We ran MACE-MPA-0 (machine-learned potential) on YNbO4 (P2/c) (Pc before optimization) and found that its structural energy difference relative to the P2/c form is 0.00 meV/atom.

When ilmenite ZnSnO3 is calculated with r2SCAN meta-GGA, the structural energy difference relative to the P2/c form is -135.3 meV/atom.

When M-type LuTaO4 (C2/c) is calculated with DFT (PBE) (remark: doubtful: it includes the strain energy of another functional's geometry), the structural energy difference relative to the P2/c form is 5.54 meV/atom.

We ran MS2 on AlTaO4 (I4_1/a) (remark: doubtful: it includes the strain energy of another functional's geometry) and found that its structural energy difference relative to the P2/c form is 38.87 meV/atom.